Calculated properties

According to r²SCAN, a (11-20)-oriented surface of WTiSi<sub>2</sub>C<sub>4</sub> (P3m1) (4.7 Å thick film) has a mean NN distance of 1.869 Å, an extent of the slab's atomic coordinates along the surface normal of 3.400 Å and a shortest interatomic distance of 1.773 Å.

According to r²SCAN, a (110)-oriented surface of Mg<sub>4</sub>AgGa<sub>5</sub> (P4/mmm) (8.5 Å thick film) has a mean NN distance of 2.852 Å, an extent of the slab's atomic coordinates along the surface normal of 6.840 Å and a shortest interatomic distance of 2.794 Å.

At the HSE level, a (100)-oriented surface of K<sub>2</sub>CaBr<sub>4</sub> (C2/m) (6.1 Å thick film) shows a mean NN distance of 3.006 Å, an extent of the slab's atomic coordinates along the surface normal of 3.776 Å and a shortest interatomic distance of 2.928 Å.

According to r²SCAN, a (110)-oriented surface of Zr<sub>2</sub>PdAl (P4/mmm) (4.2 Å thick film) has a mean NN distance of 2.767 Å, an extent of the slab's atomic coordinates along the surface normal of 2.252 Å and a shortest interatomic distance of 2.758 Å.

At the r²SCAN level, a (0001)-oriented surface of hcp tin (10.7 Å thick film) shows a mean NN distance of 3.222 Å, an extent of the slab's atomic coordinates along the surface normal of 8.506 Å and a shortest interatomic distance of 3.222 Å.

At the HSE level, a (100)-oriented surface of Pb<sub>4</sub>SnS<sub>5</sub> (I4/m) (13.9 Å thick film) shows a mean NN distance of 2.742 Å, an extent of the slab's atomic coordinates along the surface normal of 12.89 Å and a shortest interatomic distance of 2.606 Å.

According to r²SCAN, a (010)-oriented surface of titanium monosilicide (TiSi) (Cmcm) (4.7 Å thick film) has a mean NN distance of 2.514 Å, an extent of the slab's atomic coordinates along the surface normal of 2.178 Å and a shortest interatomic distance of 2.514 Å.

According to r²SCAN, a (11-20)-oriented surface of V<sub>4</sub>InAlC<sub>2</sub> (P-6m2) (5.9 Å thick film) has a mean NN distance of 2.142 Å, an extent of the slab's atomic coordinates along the surface normal of 4.845 Å and a shortest interatomic distance of 1.897 Å.